{"compound": "zinc monoxide", "space_group": "P63mc", "system": "cadmium on the zinc sublattice at a threading mixed dislocation with b = 1/3⟨11-23⟩, b = 1/3⟨11-23⟩, line direction [0001], slip plane (1-100), lowest-energy core found, one defect every 10.4 Å along the line", "method": "r²SCAN", "shortest interatomic distance to Cd at the core in charge state 0 [Å]": 2.19, "Löwdin atomic charge of Cd at the dislocation core (defect charge state 0) [e]": 1.42, "core-centre distance of the minimum-energy site, charge 0 [Å]": 4.9, "excess Voronoi volume of its most stable site in the clean dislocation core, for charge state 0 [%]": 7.2}